Crystal; Space group; Case; Theory; Remark; Result
trigonal Se5 Te1 Zn6; P3m1; Cl_Se center (site 1 of 5), 20% Cl; rSCAN; doubtful; "net magnetic moment of the simulation cell (spin only) 0.412 Bohr magnetons; highest spin magnetic moment among all atomic sites 0.135 Bohr magnetons"
tetragonal La3 N3 Pd2 Si2; I4/mmm; -; GGA-PBEsol; -; K0 143 GPa
Bi3SbS2Se2Te2; Cm; -; r²SCAN+D3(BJ); doubtful: the gap is so narrow that the bands may be inverted; orientationally averaged effective hole mass (harmonic average) 0.188 m0
orthorhombic cesium mercury gallium selenide CsHg2GaSe4; I222; -; HISS; -; calculated band gap 2.8 eV